Calculated properties

compound; space group; system; functional; remark; result
tungsten trioxide; No. 14; Ti_{i}, optimal growth conditions for doping, Ti at -5.39 eV on a chemical-potential scale where the pure element is 0; r2SCAN with HSE06 band edges; "a lower state may be missing; not checked against measurements"; "formation energy E_f of the defect with charge +4 for a Fermi level at the top of the valence band -9.74 eV; formation energy ΔE_f with the Fermi level at the center of the bandgap -3.53 eV"
CuAu-ordered GaAlAs2; P-4m2; Ru on Al's site, an ordered alloy, in the growth that favours it most, with chemical potentials relative to the elements of -0.6 eV for Ru and -0.88 eV for Al; r2SCAN with HSE06 band edges; "the defect may not keep this charge in a larger cell; not checked against measurements"; formation energy E_f of the defect with charge -3 for a Fermi level at the top of the valence band 8.22 eV
beta-silicon nitride; -; As_{N}, Wyckoff site 6h, coordinated by 3 Si at an average distance of 1.74 Å, under the growth conditions most favorable for the defect, Δμ_As = -0.09 eV and Δμ_N = -2.11 eV relative to the elements; r2SCAN with HSE06 band edges; "not converged with the cell's size; not checked against measurements"; "formation energy E_f of the defect with charge +2 for a Fermi level at the top of the valence band 2.08 eV; formation energy E_f of the defect with charge +1 for a Fermi level at the top of the valence band 3.13 eV; formation energy E_f of the defect with charge 0 for a Fermi level at the top of the valence band 4.13 eV; formation energy E_f of the defect with charge -1 for a Fermi level at the top of the valence band 9.31 eV; formation energy E_f of the defect with charge -2 for a Fermi level at the top of the valence band 14.15 eV; formation energy ΔE_f with the Fermi level at the center of the bandgap 4.13 eV"
zinc-blende InSb; F-43m; Hf on In's site, in the growth that favours it most, with chemical potentials relative to the elements of -0.89 eV for Hf and 0 eV for In; r2SCAN+rVV10 with HSE06 band edges; "an unsure finite-size correction; not checked against measurements"; "formation energy E_f of the defect with charge +1 for a Fermi level at the top of the valence band 1.38 eV; formation energy ΔE_f with the Fermi level at the center of the bandgap 1.56 eV"
wurtzite zinc oxide; -; Sn_{Zn}, under the most favourable growth conditions for the dopant, Δμ_Sn = 0 eV and Δμ_Zn = -0.48 eV relative to the elemental phases; r2SCAN with HSE06 band edges + a hydrogenic model with r2SCAN's band mass; not checked against measurements; formation energy E_f of the defect with charge +1 for a Fermi level at the top of the valence band -0.86 eV
rhombohedral yttrium oxyfluoride; -; Sb_{Y}, under the most favourable growth conditions for the dopant, Δμ_Sb = 0 eV and Δμ_Y = -6.2 eV relative to the elemental phases; r2SCAN with HSE06 band edges; not checked against measurements; "formation energy E_f of the defect with charge +2 for a Fermi level at the top of the valence band -3.76 eV; formation energy E_f of the defect with charge +1 for a Fermi level at the top of the valence band -1.28 eV; formation energy E_f of the defect with charge 0 for a Fermi level at the top of the valence band 1.04 eV; formation energy ΔE_f with the Fermi level at the center of the bandgap 1.04 eV"
HfSiO4; I41/amd; Mo on Si's site, with the pure elements as reservoirs; HSE06; "a hybrid suits this metal reservoir poorly; not checked against measurements"; "formation energy E_f of the defect with charge -3 for a Fermi level at the top of the valence band 23.76 eV; formation energy E_f of the defect with charge -4 for a Fermi level at the top of the valence band 30.25 eV"
α-quartz silica; -; Re_{Si}, under the most favourable growth conditions for the dopant, Δμ_Re = 0 eV and Δμ_Si = -4.13 eV relative to the elemental phases; r2SCAN with HSE06 band edges; not checked against measurements; "formation energy E_f of the defect with charge +1 for a Fermi level at the top of the valence band -0.27 eV; formation energy E_f of the defect with charge 0 for a Fermi level at the top of the valence band 3.63 eV; formation energy E_f of the defect with charge -1 for a Fermi level at the top of the valence band 9.44 eV; formation energy E_f of the defect with charge -2 for a Fermi level at the top of the valence band 15.93 eV; formation energy ΔE_f with the Fermi level at the center of the bandgap 3.63 eV"
romarchite (tin monoxide); -; H_{i}, optimal growth conditions for doping, H at -0.71 eV on a chemical-potential scale where the pure element is 0; r2SCAN+rVV10 with HSE06 band edges; "an unsure finite-size correction; not checked against measurements"; "formation energy E_f of the defect with charge +1 for a Fermi level at the top of the valence band 1.57 eV; formation energy E_f of the defect with charge -1 for a Fermi level at the top of the valence band 2.64 eV; formation energy ΔE_f with the Fermi level at the center of the bandgap 1.71 eV"
zinc-blende GaAs; F-43m; Ge on Ga's site, in the growth that favours it most, with chemical potentials relative to the elements of -0.05 eV for Ge and -0.84 eV for Ga; r2SCAN with HSE06 band edges + a hydrogenic model with r2SCAN's band mass; not checked against measurements; formation energy E_f of the defect with charge 0 for a Fermi level at the top of the valence band 1.03 eV
ZrO2; P42/nmc; interstitial Cr, in the growth that favours it most, with chemical potentials relative to the elements of 0 eV for Cr; r2SCAN with HSE06 band edges; "a lower state may be missing; not checked against measurements"; "formation energy E_f of the defect with charge +3 for a Fermi level at the top of the valence band -8.23 eV; formation energy E_f of the defect with charge +2 for a Fermi level at the top of the valence band -4.51 eV; formation energy E_f of the defect with charge +1 for a Fermi level at the top of the valence band -0.54 eV; formation energy E_f of the defect with charge 0 for a Fermi level at the top of the valence band 4.24 eV; formation energy ΔE_f with the Fermi level at the center of the bandgap 0.33 eV"
cubic diamond (carbon); -; Cl_{C}, atoms exchanged with reservoirs of the pure elements; HSE06; not checked against measurements; formation energy E_f of the defect with charge -2 for a Fermi level at the top of the valence band 24.35 eV
4H-silicon carbide; -; Sr_{C}, substitutional 2a site bonded to 4 Si, mean bond length at the site 1.89 Å, atoms exchanged with the pure elemental phases; HSE06; not checked against measurements; "formation energy E_f of the defect with charge +4 for a Fermi level at the top of the valence band 5.69 eV; formation energy E_f of the defect with charge +3 for a Fermi level at the top of the valence band 6.28 eV; formation energy E_f of the defect with charge -1 for a Fermi level at the top of the valence band 15.12 eV"
cubic Y2O3; Ia-3; interstitial F, in the growth that favours it most, with chemical potentials relative to the elements of -3.5 eV for F; r2SCAN with HSE06 band edges; "a lower state may be missing; the guest may have taken a host atom's site; not checked against measurements"; formation energy E_f of the defect with charge +1 for a Fermi level at the top of the valence band 0.47 eV
inverse spinel zinc orthostannate; No. 91; Pb_{Sn}, under the most favourable growth conditions for the dopant, Δμ_Pb = -1.48 eV and Δμ_Sn = -3.41 eV relative to the elemental phases; r2SCAN with HSE06 band edges; "not converged with the cell's size; not checked against measurements"; formation energy E_f of the defect with charge -1 for a Fermi level at the top of the valence band 4.42 eV
zinc-blende aluminum phosphide; -; N_{i}, optimal growth conditions for doping, N at -1.76 eV on a chemical-potential scale where the pure element is 0; r2SCAN with HSE06 band edges; "a lower state may be missing; an unsure finite-size correction; not checked against measurements"; formation energy E_f of the defect with charge -3 for a Fermi level at the top of the valence band 10.31 eV